{"formula": "bare Ru(0001) slab", "case": "reaction RuO4 → RuO3* + O* at a full inhibitor layer of (dimethylamino)dimethyl(octyl)silane (bound by SiMe2(nOct)(NMe2) → SiC12H28N* + ½ H2; 1.9 per nm²), 1.57 nm² surface unit cell", "xc": "r²SCAN+rVV10", "remark": "not checked against measurements; an unconfirmed saddle", "transition-state level, with the zero of energy at the separated reactants [eV]": -5.38, "transition-state energy difference between the inhibited and uninhibited surfaces (inhibited − uninhibited, each at its best site) [eV]": -0.11}
{"formula": "bare Cu(111) slab", "case": "reaction RuO4 → RuO3* + O* at a full inhibitor layer of butyl(dimethylamino)dimethylsilane (bound by SiMe2(nBu)(NMe2) → SiC8H20N* + ½ H2; 1.3 per nm²), 1.48 nm² surface unit cell", "xc": "r²SCAN+rVV10", "remark": "not checked against measurements", "transition-state level, with the zero of energy at the separated reactants [eV]": -3.01, "activation energy E_a referenced to the adsorbed state [eV]": 1.07, "transition-state energy difference between the inhibited and uninhibited surfaces (inhibited − uninhibited, each at its best site) [eV]": -0.20, "ΔE, separated reactants → adsorbed products [eV]": -3.16}
{"formula": "amorphous SiO2 with 4.1 OH/nm²", "case": "reaction [C8H17O3P]H* + HfCl4 → [C8H17O3P]HfCl3* + HCl at a full inhibitor layer of octylphosphonic acid (bound by OctPO3H2 + OH* → PC8H18O3* + H2O; 4.1 per nm²), 1.45 nm² surface unit cell", "xc": "rev-vdW-DF2//r²SCAN+rVV10", "remark": "not checked against measurements; a higher saddle may lie on the way; from a constrained structure, not a true saddle; one patch of a glass that a learned potential made; the slab has a lower form; the top may be a constrained point on the way into the layer", "transition-state level, with the zero of energy at the separated reactants [eV]": 0.21}
{"formula": "amorphous HfO2 with 6.7 OH per nm²", "case": "reaction O-H* + GaMe3 → O-GaMe2* + CH4 (GaMe3 = trimethylgallium) at a full inhibitor layer of butanethiol (bound by BuSH + OH* → C4H9S* + H2O; 3.3 per nm²), 1.19 nm² cell", "xc": "ωB97M-V//r²SCAN+rVV10", "remark": "not checked against measurements; one patch of a glass that a learned potential made", "transition-state level, with the zero of energy at the separated reactants [eV]": 0.27, "activation energy E_a referenced to the adsorbed state [eV]": 1.24, "transition-state energy difference between the inhibited and uninhibited surfaces (inhibited − uninhibited, each at its best site) [eV]": 0.65, "ΔE, separated reactants → adsorbed products [eV]": -1.02, "E(separated products) − E(separated reactants) [eV]": -0.76}
{"formula": "bare Mo(110) slab", "case": "reaction C4H10N* + H2 → BuNH2 + H* at a full inhibitor layer of butylamine (bound by BuNH2 → C4H10N* + ½ H2; 5.9 per nm²), 1.54 nm² surface unit cell", "xc": "optB88-vdW//r²SCAN+rVV10", "remark": "r2SCAN+rVV10 missed its lab check on layers' densities and losses; a barrierless path may exist; a higher saddle may lie on the way", "transition-state level, with the zero of energy at the separated reactants [eV]": 0.44, "highest barrier measured from an on-path minimum [eV]": 1.58}
{"formula": "bare Pt(111) slab", "case": "reaction [C4H7O]* + Ru(tmm)(CO)3 → [C4H7O]Ru(tmm)(CO)2* + CO (Ru(tmm)(CO)3 = tricarbonyl(trimethylenemethane)ruthenium) at a full inhibitor layer of butanal (bound by butanal → C4H7O* + ½ H2; 5.4 per nm²), 1.67 nm² surface unit cell", "xc": "rev-vdW-DF2//r²SCAN+rVV10", "remark": "not checked against measurements; from a constrained structure, not a true saddle; the reference layer relaxed to a lower form", "transition-state level, with the zero of energy at the separated reactants [eV]": 4.24, "activation energy E_a referenced to the adsorbed state [eV]": 4.58}
{"formula": "a-Si3N4 slab terminated by NH2 (4.3 nm⁻²) and NH (4.3 nm⁻²)", "case": "reaction N-H* + Hf(NMe2)4 → N-Hf(NMe2)3* + HNMe2 (Hf(NMe2)4 = tetrakis(dimethylamido)hafnium) at a full inhibitor layer of octylphosphonic acid (bound by OctPO3H2 + NH2* → PC8H18O3* + NH3; 4.3 per nm²), less one molecule per cell,, 1.16 nm² surface unit cell", "xc": "rev-vdW-DF2//r²SCAN+rVV10", "remark": "not checked against measurements; from a constrained structure, not a true saddle; its edge-sharing tetrahedra may be unusually reactive; one patch of a glass that a learned potential made; the reference layer relaxed to a lower form; the slab has a lower form", "transition-state level, with the zero of energy at the separated reactants [eV]": 5.00, "activation energy E_a referenced to the adsorbed state [eV]": 5.61, "transition-state energy difference between the inhibited and uninhibited surfaces (inhibited − uninhibited, each at its best site) [eV]": 5.64}
{"formula": "hydroxylated w-ZnO(0001) with 5.6 bridging OH nm⁻²", "case": "reaction Hf(NMe2)4 → Hf(NMe2)3* + NMe2* (Hf(NMe2)4 = tetrakis(dimethylamido)hafnium) at a full inhibitor layer of (dimethylamino)trimethylsilane (bound by SiMe3(NMe2) + H* → SiC3H9* + C2H7N; 2.8 per nm²), 1.44 nm² surface unit cell", "xc": "rev-vdW-DF2//r²SCAN+rVV10", "remark": "not checked against measurements; an unconfirmed saddle; the polar slab has an unscreened field", "transition-state level, with the zero of energy at the separated reactants [eV]": 2.23, "activation energy E_a referenced to the adsorbed state [eV]": 2.73, "transition-state energy difference between the inhibited and uninhibited surfaces (inhibited − uninhibited, each at its best site) [eV]": 4.74}